When cubic lanthanum aluminium oxide [#221] ((001) biaxial strain, ε = +1%) is calculated with PET-OMat-S (machine-learned potential), the strain energy E_s is 2.316 meV/atom and the half-trace of the in-plane stress tensor (compression negative) is 3.328 GPa.
When trigonal WMo2N3 [#164] (uniaxial strain ∥ [1-100]: -2%) is calculated with MACE-MPA-0 (machine-learned potential), the strain energy E_s is 7.116 meV/atom and the uniaxial stress σ (positive in tension) is -11.67 GPa.
When monoclinic Ta2NbN3 [#8] ((001) biaxial strain, ε = +2%) is calculated with SevenNet-0 (machine-learned potential), the strain energy E_s is 13.73 meV/atom and the half-trace of the in-plane stress tensor (compression negative) is 9.659 GPa.
We ran MEAM (force field) on tetragonal Ni5Pd3 [#139] ((001) biaxial strain, ε = +0.5%) and found that its strain energy E_s is 0.388 meV/atom and its half-trace of the in-plane stress tensor (compression negative) is 0.974 GPa.